Computed values

compound, system, theory, remark, result
"aqueous reaction Si(CH3)2(OH)-OSiH3 + H2O (Si–O cleavage, low-k organosilicate cluster model)", "extra explicit H2O: 3, medium: pure water, mechanism: associative", ωB97M-V/C-PCM//B3LYP-D4, this method missed its lab check; the change with temperature is unreliable, "log10 of the Eyring rate per bond in s⁻¹ (80 °C, in pure water) -9.0; log10 of the Eyring rate per bond in s⁻¹ (160 °C, in pure water) -6.7"
aqueous cleavage of the Si-Si bond of SiH(OH)-SiH2 in the ring SiH(OH)(SiH2)3 (a cluster model of amorphous silicon) by HF, "3 additional explicit water molecules, 1 M etchant, associative mechanism", PBE0-D3(BJ)/SMD//B3LYP-D4, this method missed its lab check; the change with temperature is unreliable, "log10 of the Eyring rate per bond in s⁻¹ (80 °C, 1 mol/L of etchant) 3.3"
aqueous cleavage of the Ti-N bond of Ti(OOH)(OH)2-NHTi(OH)3 (a cluster model of titanium nitride in peroxide) by HO2⁻ (keeping its O-O bond), "microsolvated by 3 extra waters, 1 mol/L etchant, metal binds the entering ligand first", ωB97M-V/C-PCM//B3LYP-D4, "this method missed its lab check; the change with temperature is unreliable; the metal has fewer neighbors than in many solids, so may react far more easily than its film; the metal may hold too few waters; ωB97M-V's barriers on metals are below measured ones; forms with a further bridge, which can be much lower, were left out", "log10 of the Eyring rate per bond in s⁻¹ (80 °C, 1 mol/L of etchant) 7.4"
cleavage of the Ga–N bond by HF in water for the GaCl2(H2O)-NH2 cluster model of GaN, "microsolvated by 3 extra waters, 1 mol/L etchant, metal binds the entering ligand first", ωB97M-V/C-PCM//B3LYP-D4, "this method missed its lab check; the change with temperature is unreliable; the metal has fewer neighbors than in many solids, so may react far more easily than its film; the metal may hold too few waters; ωB97M-V's barriers on metals are below measured ones", "log10 of the Eyring rate per bond in s⁻¹ (80 °C, 1 mol/L of etchant) 4.6"